Formula; Case; Method; Remark; Thermodynamic threshold energy at 0 K [eV]
the gas-phase dissociative electron attachment e⁻ + WF5(OiPr) → WF5⁻ + OiPr; -; B2GP-PLYP-D3(BJ)//ωB97X-D3(BJ); not checked against measurements; 1.98
Br-loss channel forming CI2⁻ in DEA to gaseous CBrI2; -; PBE0-D3(BJ)//ωB97X-D3(BJ); not checked against measurements; 0.35
gas-phase ion-pair formation e⁻ + ZrCl3(NEt2) → ZrCl2(NEt2)⁺ (rearranged) + Cl⁻ + e⁻; -; B2GP-PLYP-D3(BJ)//ωB97X-D3(BJ); not checked against measurements; 8.00
the gas-phase dissociative ionization e⁻ + CrO2Br2 → CrOBr2⁺ + O + 2 e⁻; -; CCSD(T)//ωB97X-D3(BJ); "not checked against measurements; some of this molecule's thresholds have a large triples correction"; 14.65
O-loss channel forming MoCl3⁻ in DEA to gaseous MoOCl3; -; CCSD(T)//ωB97X-D3(BJ); "not checked against measurements; a large triples correction"; 3.66
gas-phase ion-pair formation e⁻ + YCl3(NHMe2) → YCl2(NHMe2)⁺ + Cl⁻ + e⁻; -; B2GP-PLYP-D3(BJ)//ωB97X-D3(BJ); not checked against measurements; 7.65
gas-phase dissociative ionization e⁻ + Htriaz → CH3CHNNNHCH(CH3)2⁺ + CH3 + 2 e⁻; parent molecule: 1,3-diisopropyltriazene; ωB97M-V//ωB97X-D3(BJ); -; 9.16
gas-phase dissociative ionization e⁻ + GeMe2Cl2 → GeMeCl2⁺ + CH3 + 2 e⁻; -; PBE0-D3(BJ)//ωB97X-D3(BJ); not checked against measurements; 10.95
gas-phase dissociative ionization e⁻ + InMe2F → InMe2 + F⁺ + 2 e⁻; -; CCSD(T)//ωB97X-D3(BJ); not checked against measurements; 22.58
F⁻ + CF3CF2CF2CF2CF2⁺ ion-pair channel of gas-phase C5F12 under electron impact; parent molecule: perfluoropentane; ωB97M-V//ωB97X-D3(BJ); not checked against measurements; 10.75
gas-phase electron-impact dissociative ionization HfHF + e⁻ → H⁺ + HfF + 2e⁻; -; r2SCAN-D4//ωB97X-D3(BJ); not checked against measurements; 16.42
the gas-phase dissociative electron attachment e⁻ + BClI2 → BI2⁻ + Cl; -; B2GP-PLYP-D3(BJ)//ωB97X-D3(BJ); not checked against measurements; 3.14
the gas-phase dissociative electron attachment e⁻ + CF3CF2CHF2 → CF3CF2CHF + F⁻; parent molecule: 1,1,1,2,2,3,3-heptafluoropropane; PBE0-D3(BJ)//ωB97X-D3(BJ); not checked against measurements; 1.60
the gas-phase dissociative ionization e⁻ + Rh(C5Me5)(cod) → Rh(cod)⁺ + C5Me5 + 2 e⁻; cod: 1,5-cyclooctadiene; PBE0-D3(BJ)//ωB97X-D3(BJ); not checked against measurements; 9.75
gas-phase dissociative ionization e⁻ + SnMeI2 → SnMeI⁺ + I + 2 e⁻; -; r2SCAN-D4//ωB97X-D3(BJ); not checked against measurements; 9.70
the gas-phase dissociative electron attachment e⁻ + BuPO3H2 → CH3CHCH2CH2P(O)(OH)2 + H⁻; parent molecule: butylphosphonic acid; r2SCAN-D4//ωB97X-D3(BJ); not checked against measurements; 3.24
gas-phase ion-pair formation e⁻ + AlMe(NMe3) → Al(NMe3)⁺ + CH3⁻ + e⁻; -; PBE0-D3(BJ)//ωB97X-D3(BJ); not checked against measurements; 7.62
gas-phase dissociative ionization e⁻ + SnMe3(SiMe3) → SnMe3 + SiMe3⁺ + 2 e⁻; -; r2SCAN-D4//ωB97X-D3(BJ); not checked against measurements; 8.99
the gas-phase dissociative ionization e⁻ + SnCl3(NC4H8) → SnCl3 + NC4H8⁺ (rearranged) + 2 e⁻; ligand: pyrrolidino; ωB97M-V//ωB97X-D3(BJ); not checked against measurements; 7.65
gas-phase dissociative electron attachment e⁻ + AlMe3(OH2) → AlMe2(OH2) + CH3⁻; -; r2SCAN-D4//ωB97X-D3(BJ); not checked against measurements; 3.51
the gas-phase dissociative ionization e⁻ + MoOCl(NEtMe) → MoO(NEtMe) + Cl⁺ + 2 e⁻; -; B2GP-PLYP-D3(BJ)//ωB97X-D3(BJ); "not checked against measurements; a ground state's spin is unsure"; 17.38
gas-phase dissociative electron attachment e⁻ + GeMeBr2 → GeMeBr + Br⁻; -; r2SCAN-D4//ωB97X-D3(BJ); not checked against measurements; -1.02
gas-phase dissociative electron attachment e⁻ + MoCpCl(CO)3 → MoCpCl(CO)2⁻ + CO; -; B2GP-PLYP-D3(BJ)//ωB97X-D3(BJ); not checked against measurements; -0.89
Cl-loss channel forming Cu(PF3)⁻ in DEA to gaseous CuCl(PF3); -; ωB97M-V//ωB97X-D3(BJ); not checked against measurements; 3.70
the gas-phase dissociative electron attachment e⁻ + SiMe2(OSiMe3) → SiMe(OSiMe3) + CH3⁻; -; r2SCAN-D4//ωB97X-D3(BJ); not checked against measurements; 2.55
gas-phase electron-impact dissociative ionization C2F3Cl + e⁻ → Cl⁺ + C2F3 + 2e⁻; parent molecule: chlorotrifluoroethylene; CCSD(T)//ωB97X-D3(BJ); -; 17.02
the gas-phase ion-pair formation e⁻ + SeH(SH) → SeH⁺ + SH⁻ + e⁻; -; CCSD(T)//ωB97X-D3(BJ); not checked against measurements; 9.79
Rh⁻ + SiH3 channel in DEA to Rh(SiH3) in the gas phase; -; r2SCAN-D4//ωB97X-D3(BJ); "not checked against measurements; an atom's spin-orbit lowering may be too small"; 1.85
gas-phase ion-pair formation e⁻ + MoO2Cl(OEt) → MoO2(OEt)⁺ + Cl⁻ + e⁻; -; B2GP-PLYP-D3(BJ)//ωB97X-D3(BJ); not checked against measurements; 9.12
dissociative electron capture by SbO(OH) in the gas phase giving SbO + OH⁻; -; ωB97M-V//ωB97X-D3(BJ); not checked against measurements; 1.96
gas-phase dissociative ionization e⁻ + n-Si4H10 → SiH3SiHSiH2SiH3⁺ + H + 2 e⁻; parent molecule: tetrasilane; PBE0-D3(BJ)//ωB97X-D3(BJ); not checked against measurements; 10.15
O-atom loss on electron ionization of gaseous CoOF2 (products: CoF2⁺ + O + 2 e⁻); -; ωB97M-V//ωB97X-D3(BJ); "not checked against measurements; unsure, as CCSD(T) disagrees"; 12.66